First-principles data

compound, symmetry, case, method, result
InAgTe2, "I-42d, tetragonal", (1 1 0) slab, r2SCAN+rVV10, ionization potential (IP) 5.38 eV
VCuRb2Se4, "Fddd, orthorhombic", -, r2SCAN+rVV10, atomic volume 28.7 Å³ per atom
Pt3Si, "Immm, orthorhombic", (1 2 1) slab, DFT (r2SCAN), r²SCAN adsorption energy E_ads of molecularly adsorbed H2O -0.67 eV
Ge9O17, "P21, monoclinic", -, hybrid DFT (HSE06), calculated electronic band gap 2.48 eV
Sn3Sr14As12, "R3, rhombohedral", -, r2SCAN+rVV10, atomic volume 29.3 Å³ per atom
TaCu16Gd7O32, "C2, monoclinic", -, hybrid DFT (HSE06), ΔH_f -1.68 eV/atom
Hf6Os7Ga16, Fm-3m, -, DFT (r2SCAN), atomic volume 16.1 Å³ per atom
Zr2Sc3N, "P63/mmc, hexagonal", -, DFT (r2SCAN), ΔH_f -0.68 eV/atom
Mg3Zn5Mo8O31(O2), Pm, -, HSEsol, ΔH_f -1.96 eV/atom
RuNiSi2, "P21, monoclinic", -, DFT (r2SCAN), shear modulus of elasticity 106 GPa; elastic modulus 277 GPa
Ba4Mo3O10, I4/mmm, -, DFT (r2SCAN), ΔH_f -2.67 eV/atom
cubic Laves phase Be2Cu, -, "(1 1 1) slab, slab: large", DFT (r2SCAN), chlorine adsorption energy calculated with the r²SCAN functional -1.80 eV; OH adsorption energy (r2SCAN) -2.21 eV; E_ads(Cl) − E_ads(OH) (r²SCAN) 0.40 eV